Computed values

* ScTi₄Ir₅ (P4/mmm): r2SCAN meta-GGA d_NN(Ti–Ir) 2.62 angstrom, d_NN(Sc–Ir) 2.86 angstrom
* ZrPdCuZn (F-43m): r2SCAN meta-GGA d_NN(Pd–Zn) 2.73 angstrom, d_NN(Zr–Cu) 2.73 angstrom, d_NN(Zr–Pd) 2.73 angstrom
* La₄CuGe₈ (Pmm2): r2SCAN meta-GGA d_NN(Cu–Ge) 2.43 angstrom, distance between nearest germanium atoms 2.51 angstrom, d_NN(La–Ge) 3.13 angstrom
* CaNbWO6 (Pc): r²SCAN+U d_NN(Nb–O) 1.89 angstrom, d_NN(W–O) 1.89 angstrom, d_NN(Ca–O) 2.25 angstrom
* C₂H₆KNO₄S₂ (P2₁/c): r²SCAN+rVV10 d_NN(C–H) 1.09 angstrom, d_NN(O–S) 1.46 angstrom, d_NN(N–S) 1.58 angstrom, d_NN(K–O) 2.72 angstrom
* SrSc₄Al₅ (P4/mmm): r2SCAN meta-GGA d_NN(Sc–Al) 2.91 angstrom, d_NN(Sr–Al) 3.37 angstrom
* K6H5Cl (C2/m): r2SCAN meta-GGA d_NN(K–H) 2.75 angstrom, d_NN(K–Cl) 3.03 angstrom
* WRu3 (Pmmn): r2SCAN meta-GGA distance between nearest ruthenium atoms 2.68 angstrom, d_NN(W–Ru) 2.68 angstrom
* La₆P₂NTe₃ (C2/m): r²SCAN+rVV10 d_NN(La–N) 2.73 angstrom, d_NN(La–P) 2.95 angstrom, d_NN(La–Te) 3.22 angstrom
* C₁₅H₁₂Cl₂N₂O₃ (Cc): r²SCAN+rVV10 d_NN(H–N) 1.02 angstrom, d_NN(H–O) 1.02 angstrom, d_NN(C–H) 1.08 angstrom, d_NN(C–O) 1.23 angstrom, d_NN(C–N) 1.29 angstrom, distance between nearest carbon atoms 1.38 angstrom
* AgPbPuSe₃ (P2₁/m): r²SCAN+rVV10 d_NN(Ag–Se) 2.67 angstrom, d_NN(Pu–Se) 2.89 angstrom, d_NN(Pb–Se) 3.11 angstrom
* SrPt (Cmcm): r2SCAN meta-GGA distance between nearest platinum atoms 2.74 angstrom, d_NN(Sr–Pt) 3.17 angstrom